Calculated properties

Formula, Case, Functional, Remark, per-cell infrared absorption intensity for light polarized normal to the surface [km/mol]
α-cristobalite SiO2(101) with a surface NH2 density of 4.9 nm⁻², "band of the wag of NH2 bonded to Si (mixed with the Si-N stretch of NH2 bonded to Si; 2 modes per cell) at the reacting site after the step N-H* + HfCl4 → N-HfCl3* + HCl, 1.6 nm² cell", HSE06-D3(BJ), "not checked against measurements; one of several forms of this termination; the product may have lower forms; less sure, as it couples to atoms that were held", 9.3